DFT results

According to hybrid DFT (HSE06), MgNa2SiSe4 (space group I-42m) has a lowest zone-centre optic mode frequency (negative when imaginary) of 60.32 cm^-1.
At the DFT (r2SCAN) level, WPtCu (space group P4/nmm) (under biaxial strain of +2% in the (110) plane, other dimensions fixed) shows a lowest zone-centre optic mode frequency (negative when imaginary) of 43.02 cm^-1.
According to EAM (force field), MgZrPdAg (space group F$\bar{4}$3m) has a lowest zone-centre optic mode frequency (negative when imaginary) of 125.9 cm^-1.
At the DFT (r2SCAN) level, ordered CdS$_{0.25}$Se$_{0.75}$ (space group Pm) ((001) biaxial strain, ε = -1.6%) shows a lowest zone-centre optic mode frequency (negative when imaginary) of 31.21 cm^-1.
According to PET-OMat-S+D3(BJ) (machine-learned potential), SbNS2Cl6 (space group Immm) has a lowest zone-centre optic mode frequency (negative when imaginary) of -25.12 cm^-1.
According to DFT-PBEsol, Cu$_{2}$Co$_{2}$PtNi (space group P4/mmm) (under biaxial strain of +1% in the (001) plane, other dimensions fixed) has a lowest zone-centre optic mode frequency (negative when imaginary) of 86.36 cm^-1.
According to hybrid DFT (HSE06), Sr$_{2}$Cu$_{2}$HgO$_{2}$Se$_{2}$ (space group I4/mmm) has a lowest zone-centre optic mode frequency (negative when imaginary) of -84.82 cm^-1.
According to GFN1-xTB (tight binding), Pb4SSe2Te (space group P4/mmm) (+1% biaxial strain in the (001) plane) has a lowest zone-centre optic mode frequency (negative when imaginary) of -162.4 cm^-1.
According to DFT (r2SCAN), CuHf$_{2}$As$_{3}$ (space group P$\bar{4}$m2) has a lowest zone-centre optic mode frequency (negative when imaginary) of 60.42 cm^-1.
According to PET-MAD-S 1.6 (machine-learned potential), CdSnSSe (space group P$\bar{6}$m2) has a lowest zone-centre optic mode frequency (negative when imaginary) of 31.03 cm^-1.
At the DFT-PBEsol level, TiCuSi$_{2}$ (space group P4/nmm) shows a lowest zone-centre optic mode frequency (negative when imaginary) of 148.1 cm^-1.
At the DFT (r2SCAN) level, K2InBiCl6 (space group R3) (+2.25% shear strain between [11-20] and [0001]) shows a lowest zone-centre optic mode frequency (negative when imaginary) of 45.65 cm^-1, a mean electronic dielectric constant ε$_{∞}$ of 3.386 and a long-wavelength refractive index n$_{∞}$ averaged over polarisation directions of 1.840.
At the PET-OMAD-S (machine-learned potential) level, ZrTaTiSi$_{6}$ (space group P2) shows a lowest zone-centre optic mode frequency (negative when imaginary) of 108.7 cm^-1.
At the MACE-MPA-0 (machine-learned potential) level, La2CaAl (space group P4/mmm) shows a lowest zone-centre optic mode frequency (negative when imaginary) of 63.48 cm^-1.
According to DFT-PBEsol, ZrAg$_{2}$Ga (space group I4/mmm) has a lowest zone-centre optic mode frequency (negative when imaginary) of 115.5 cm^-1.
At the MACE-MPA-0 (machine-learned potential) level, MnPd2PtO6 (space group Cmmm) (+1.5% biaxial strain in the (001) plane, other dimensions held) shows a lowest zone-centre optic mode frequency (negative when imaginary) of 109.1 cm^-1.